DFT results

[LDA] Sc2MnS4 (C2/m), N substituting for S (4-fold site), 1 in 16 (remark: doubtful: it includes the strain energy of another functional's geometry): substitution energy E_sub = 1.29 eV
[PBEsol+SOC] Mn₂Ga₂Sn (P3̄m1): N(E) within ~0.2 eV of EF = 0.551 states/eV per atom, largest atomic spin magnetic moment = 2.195 μB, largest magnitude of the atomic orbital moment μL = 0.035 μB
[SevenNet-l3i5 (machine-learned potential)] Zr₃CoSi₂ (Pnma): ΔEf = -0.83 eV atom⁻¹
[PBEsol] GdTlSe2 (R-3m): lattice parameter a = 4.152 angstrom, c-axis lattice parameter = 22.75 angstrom; vs experiment: a = 4.23, c = 23.13 Å (α-NaFeO2 type)